First-principles data

1. Ni(111) at zero adsorbate coverage, etch step CF4(g) → CF3 (on 1 Ni) + F (on 3 Ni) (CF4 breaking its C-F bond), 0.83 nm² cell: r²SCAN+rVV10 F-C distance at the transition state (a bond that the reaction breaks) 1.95 Å, lower bound on the transition state's imaginary frequency 415 cm-1
2. m-ZrO2, complex of magnesium at the zirconium position and nitrogen at the oxygen position, charge 0, spin 1/2, on the O site with 3 Zr at a mean 2.09 Å, about C1 symmetry, nucleus: Zr with 6 O at 2.05 to 2.31 Å and 1 N at 2.26 Å, 2.26 Å from the atom with the most spin: r²SCAN on HSE06 geometries (remark: the isotropic part is numerically unsure by about 3 MHz; the isotropic part lacks core polarization; in a test radical the isotropic part was over 25% off the all-electron value) isotropic ⁹¹Zr hyperfine coupling a 14.5 MHz
3. amorphous oxide with a metal composition of In:Ga:Zn = 5:1:3, Zn atom (bonded to 4 O at 1.96 to 2.08 Å), defect-free, quenched sample 5: HSE06 on r²SCAN geometries (remark: such values missed their lab check; a learned potential made the glass) quadrupole coupling C_Q of ⁶⁷Zn -9.1 MHz
4. CoCl2* → CoCl* + Cl* on the Si-terminated CoSi2(111) surface with 5.4 CH3/nm² preadsorbed, 1.12 nm² cell: harmonic transition-state theory on r²SCAN+rVV10//rev-vdW-DF2 (remark: the same calculation in rev-vdW-DF2 missed its lab check on clean surfaces' barriers; the saddle has no imaginary mode on a rigid slab; the surface itself rearranges) log10 of the reaction probability per collision from the gas (300 °C, if the layer doesn't block it) 0.0
5. a Si dangling bond (backed by three Si) near the interface of SiO2 on Si(001), 0.7 Å into the Si from interface 2, total charge 0, reaction: Si-H → bare Si + H in a nearby bond: r2SCAN (remark: one path at one site in one model; the same calculation in HSE06 missed its lab check) forward barrier 2.24 eV
6. orthorhombic HfO2 (Pca21), complex of nitrogen at the oxygen position and nitrogen at the oxygen position, charge -1, spin 1/2, on the O site with 3 Hf at a mean 2.10 Å and the O site with 4 Hf at a mean 2.18 Å, about C1 symmetry, nucleus: Hf with 6 O at 2.02 to 2.24 Å and 1 N at 2.17 Å, 2.17 Å from the atom with the most spin: PBEsol on HSE06 geometries (remark: this charge is never the stable one; the electron may be partly the host's own; the isotropic part lacks core polarization) isotropic ¹⁷⁷Hf hyperfine coupling a -15.7 MHz, axial ¹⁷⁷Hf hyperfine coupling b (A∥ = a + 2b) -0.52 MHz
7. amorphous ternary oxide containing indium and zinc in a mole ratio of 1 to 5, O atom (neighbours Zn at 2.02 Å (which has 4 O), Zn at 2.03 Å (4 O), Zn at 2.11 Å (4 O), In at 2.23 Å (5 O)), defect-free, quenched sample 3, 1 eV broadening, energy scale calibrated to ZnO's measured peak: r²SCAN with a full core hole (remark: not checked against measurements; a learned potential made the glass) peak cross-section of the O K-edge absorption (1st of 3 peaks) 0.95 Mb, peak cross-section of the O K-edge absorption (2nd of 3 peaks) 0.72 Mb, peak cross-section of the O K-edge absorption (3rd of 3 peaks) 0.41 Mb
8. Mg interstitial in a-MoN, relaxed from the largest voids, mean over sites: r2SCAN (remark: a learned potential made the glass) Bader charge of Mg (at the easiest hop's saddle) 1.69 e, Bader volume of Mg (at the easiest hop's saddle) 4.7 Å³, magnetic moment of Mg (at the easiest hop's saddle) 0 μB, distance from Mg to its nearest atom (at the easiest hop's saddle) 1.97 Å
9. amorphous In-Ga-Zn oxide (In:Ga:Zn = 4:1:1), O atom (bonded to 2 In and 1 Ga; 3.99 Å from the defect) at an O vacancy with one H 3.5 Å away (charge -1; as H on metal; the missing O was bonded to 2 In and 1 Ga; the metals nearest to the vacant site are In at 1.7 Å, In at 1.8 Å, In at 2.1 Å, In at 3.0 Å and In at 3.6 Å): r2SCAN (remark: such values missed their lab check; a learned potential made the glass; it may ionize in a larger cell; metals trap two of the electrons, and in HSE06 such forms are almost never as stable as charge +1) quadrupole coupling C_Q of ¹⁷O 4.50 MHz, field-gradient asymmetry η 0.65
10. Al(hfac)Cl adsorbed on Al/Cu-terminated η2-CuAl(001) (axes b < c < a), hfac: hexafluoroacetylacetonate: r²SCAN+rVV10//rev-vdW-DF2 (remark: the same calculation in rev-vdW-DF2 missed its lab check) formation energy (against Al(s), HCl(g), H2O(g), CH4(g), HF(g) and H2(g)) 4.58 eV
11. amorphous In-Ga-Zn oxide (In:Ga:Zn = 3:2:1), O atom (bonded to 2 In and 1 Ga; to 3 In and 1 Ga without the defect; 3.27 Å from the defect) at an O vacancy (charge 0; the missing O was bonded to 4 In; nearest metals In at 1.7 Å, In at 2.1 Å, In at 2.1 Å, In at 2.3 Å and Ga at 3.3 Å): LAK on r²SCAN geometries (remark: such values missed their lab check; a learned potential made the glass; the sign means little, as η is near 1) quadrupole coupling C_Q of ¹⁷O -2.06 MHz
12. Ge dangling bond back-bonded to three Ge atoms near the GeO2/Ge(001) interface, 1.5 Å into the Ge from interface 2, total charge 0, reaction: Ge• + NH3 → Ge-NH2 + H: r2SCAN (remark: one path at one site in one model; the bonds that change differ from those named; the released atom ends up bonded, not free; not checked against measurements) energy of the initial state relative to the neutral dangling bond alone and NH3 in the gas -0.11 eV, energy of the transition state relative to the neutral dangling bond alone and NH3 in the gas 1.23 eV